Computed values

CNTiW (space group P4/mmm, #123) by MACE-MPA-0 (machine-learned potential) -> E_f -0.61 eV atom⁻¹
MgCdSe2 (space group R-3m) by DFT (PBE) -> E_f -0.89 eV atom⁻¹